| Formula | Space group | Case | Theory | Remark | Result | expt. |
|---|---|---|---|---|---|---|
| Al4Ga4As3Sb5 | P1 | - | PBE | - | unit-cell parameter a 4.267 Å; unit-cell edge length b 7.378 Å; lattice parameter c 14.66 Å | - |
| MoC (molybdenum carbide) | F-43m | (110)-oriented surface, d_slab = 4.9 Å | PBEsol | - | surface formation energy 1.99 J m⁻² | - |
| TiTaNb2N4 (titanium tantalum niobium nitride) | P3m1 | C dopant on a N site (next to 3 Ta and 3 Ti), doped with 25% carbon and biaxially strained by +1.5% in the (0001) plane | PBEsol | - | unit-cell parameter a 2.990 Å; lattice parameter c 10.72 Å; average distance from the impurity site to the 6 nearest atoms 2.140 Å; relative change in mean atomic volume -0.209 % | - |
| L21 SnCo2V | - | Al dopant on a Sn site, sublattice concentration 1/8 | PBE | - | unit-cell parameter a 5.991 Å; average distance from the impurity site to the 8 nearest atoms 2.493 Å; relative change in mean atomic volume -1.457 % | - |
| Mg10CdPb | P-62m | - | PBEsol | - | density of states within about 0.4 eV of the Fermi energy 0.392 states/eV per atom | - |
| ordered ZnSe0.5Te0.5 | R3m | neutral Te vacancy, 28-atom simulation cell | PBEsol | - | mean radial shift ⟨Δr⟩ of the defect's first neighbours (negative if inward) -0.391 Å; maximum change in position of a host atom 0.759 Å | - |
| TaVP2 (tantalum vanadium phosphide) | Imm2 | (010)-oriented surface, d_slab = 4.9 Å | r2SCAN | - | theoretical band-gap energy 0.00 eV | - |
| OsSe2 (osmium selenide) | - | (001) thin film, t ≈ 9 Å, outermost Se atoms replaced with Te | HSE06 | - | theoretical band-gap energy 0.78 eV | - |
| 2H-SnS2 | - | free-standing 2D crystal, 2 ML | PBE+D3(BJ) | - | valence band maximum below the vacuum level 6.72 eV | SnS2 (P-3m1): ionisation energy = 6.44 eV (single crystal, 300 K, slight surface contamination, possible band bending, XPS) |
| HfSnO4 (hafnium tin oxide) | Cmmm | (100)-oriented surface, d_slab = 6.8 Å | LDA | - | valence band maximum below the vacuum level 8.05 eV | - |
| BaMg4Y intermetallic | P-6m2 | - | PW91 | doubtful: it includes the strain energy of another functional's geometry | ΔH_f -0.04 eV per atom | - |
| H4PF | P63mc | neutral H vacancy (next to 1 P), 36-atom cell | PBE+D3 | - | M_tot per cell 1 μ_B; highest spin moment of any atom 0.422 μ_B | - |